Compound	Symmetry	System	Method	Remark	Result
O vacancy near the Si4O5N2-on-Si(001) interface after H addition to the defect	-	4.7 angstroms inside the Si4O5N2 (amorphous) from interface 1	HSE06	one site in one model	net magnetic moment (spin only) in charge state 0 1 Bohr magnetons; H–Si bond length, the shortest bond of the H atom, in charge state 0 1.459 Å; q_IAO(H), charge state 0 -0.15 e; largest local magnetic moment by Hirshfeld analysis, on Si, charge state 0 0.64 Bohr magnetons
wz-AlN:Ga,Gd with 16.7% Ga and 16.7% Gd as percentages of all cation sites	-	unstressed, one Al32Ga8Gd8N48 SQS, +P to −P along the lowest unconstrained path located, 48 f.u. switched	PBEsol	not checked against measurements	ferroelectric switching barrier 66.1 meV per formula unit
TiSi2O6 in non-crystalline form	-	one Xe atom, at one cell's bottleneck, in a ring of 4 Ti, 4 Si and 8 O atoms, centred 1.49 Å from the nearest atom of the undisturbed glass, closest contact Xe to O 2.76 Å	transition-state theory on r2SCAN+rVV10	not checked against measurements; a learned potential made the glass; bonds of the glass change; uncertain by an order of magnitude or more; a real film may be far more permeable	log10 P at 25 °C for that cell (dilute-gas permeability P in mol/(m·s·Pa)) -64.0; log10 P at 200 °C for that cell (dilute-gas permeability P in mol/(m·s·Pa)) -45.7; log10 P at 400 °C for that cell (dilute-gas permeability P in mol/(m·s·Pa)) -36.4; log10 P at 900 °C for that cell (dilute-gas permeability P in mol/(m·s·Pa)) -27.1
wurtzite GaN	P63mc	As on N's site next to a vacancy of N, net spin 1 μB at charge 0 and 0 μB at charge -1	r²SCAN	-	ΔQ in the one-dimensional configuration coordinate diagram (0/-1) 2.55 amu^½ Å; largest shift in atomic position between the relaxed 0 and -1 charge states 0.17 Å
amorphous oxide with a metal composition of In:Ga:Zn = 2:1:3	-	O atom (bonded to 3 In and 1 Zn at 1.96 to 2.40 Å), quenched, defect-free, sample ID 6	LAK on r2SCAN geometries	such values missed their lab check; a learned potential made the glass; the sign means little, as η is near 1	NQCC C_Q for ¹⁷O -2.12 MHz
the bcc Mo(001) / 45.3 O atoms per nm² / bcc Mo(001) junction	-	listed from the bottom up, close-packed rows parallel	r²SCAN	this method missed its lab check; an idealized interface; a lower electronic state may exist; a lower structure may exist	work of separation along the weakest cleavage plane 1.62 J m⁻²
Pd2Al3	P-3m1	free-standing 2.06 nm thick (0001) film, 20 atomic layers, both faces Al-terminated and cut 1.02 Å above the next Pd layer, 300 K, current along [11-20]	r²SCAN	not checked against measurements	conductance per unit width in the ballistic limit 13.6 G₀/nm; ballistic conductance per unit area 0.511 ×10¹⁵ S/m²; ratio of ballistic conductance per cross-sectional area to that of the bulk 0.949; electrical conductivity normalized to the bulk value for the same constant relaxation time 0.971
Ge(100)-p(2×2) + 4.7 I/nm², adsorbed on the bare buckled-dimer surface	-	1.28 nm² supercell	HSE06//r2SCAN+rVV10	r2SCAN+rVV10 missed its lab check on level shifts	change in the vacuum level from the unmodified surface, with potentials aligned deep in the slab 0.71 eV
SiBrI3* → SiBrI2* + I* on the Si/Ti-terminated C54-TiSi2(131) surface (lattice parameters a < b < c)	-	-	optB88-vdW//rev-vdW-DF2	the same calculation in rev-vdW-DF2 missed its lab check; it probably has a faster way to split; an earlier saddle may be higher; a reactant or product has no intact minimum; further bonds break past the saddle	apparent activation barrier, referenced to the gas-phase reactant -3.15 eV
Cu2O	Pn-3m	interstitial Ag	HSE06	-	shortest Ag–O separation, defect charge +1 2.34 Å; shortest Ag–Cu separation, defect charge 0 2.43 Å
a regular As-As bond with added H and OH near the interface of Al2O3 on As-terminated In0.5Ga0.5As(001)	-	1.2 Å into the In0.5Ga0.5As from interface 1, the upper As-terminated (001) face of In0.5Ga0.5As against Al2O3	r²SCAN	one site in one model; a metastable level in HSE06; a lower structure may be missing; the same calculation in HSE06 missed its lab check	ε(-1/-2) − E_VBM, In0.5Ga0.5As 0.14 eV
the aqueous cleavage of the Si-O bond of Si(OH)3-OSi(CH3)3 (a cluster model of a silylated oxide or low-k film) by H3PO4	-	3 further explicit waters, etchant at 1 mol/L, associative path	ωB97M-V/SMD//B3LYP-D4	this method missed its lab check	G(TS4) − G(separated reactants) for H transfer at 25 °C 78.4 kJ/mol; ΔG(separated reactants → adduct Int4) at 25 °C 73.8 kJ/mol; Gibbs free energy of the product complex relative to the separated reactants at 25 °C 27.3 kJ/mol